DFT results

compound  space group  case  method  remark  result
trigonal WTiSiC3  P3m1  -  LAK  -  mean density of states in a window of roughly ±0.2 eV centred on E_F 0.359 states/eV per atom
tetragonal Co5Al4  I4/mmm  (001) biaxial strain, ε_∥ = -4.5%, ε_⊥ = 0  DFT-r2SCAN  -  mean density of states in a window of roughly ±0.2 eV centred on E_F 0.734 states/eV per atom; spin polarisation near the Fermi level -46.04 %; maximum site-projected spin moment 1.068 μ_B
orthorhombic HfWTi2Si4  Pmm2  external pressure of 12 GPa  DFT-HSE06  -  mean density of states in a window of roughly ±0.2 eV centred on E_F 0.322 states/eV per atom
Ni2SSe2  R-3m  at 6 GPa  r2SCAN+rVV10  -  mean density of states in a window of roughly ±0.2 eV centred on E_F 0.576 states/eV per atom
YPdGeSi  Cmcm  -  DFT-PBEsol  -  mean density of states in a window of roughly ±0.2 eV centred on E_F 0.314 states/eV per atom
monoclinic FeTi2Te4  C2/m  -  N12  -  mean density of states in a window of roughly ±0.2 eV centred on E_F 0.692 states/eV per atom
monoclinic ordered ZnGa0.5Al0.5  C2/m  -  DFT-r2SCAN  doubtful: the k-mesh, or the interpolation on it, may be too coarse  mean density of states in a window of roughly ±0.2 eV centred on E_F 0.264 states/eV per atom; Fermi velocity averaged over the Fermi surface 14.75 10⁵ m/s
orthorhombic YbNiIn2  Cmcm  uniaxially strained by -3% along [010], zero transverse strain  DFT-r2SCAN  -  mean density of states in a window of roughly ±0.2 eV centred on E_F 2.119 states/eV per atom; elastic strain energy 5.988 meV atom⁻¹; uniaxial stress (+ tensile, − compressive) -3.385 GPa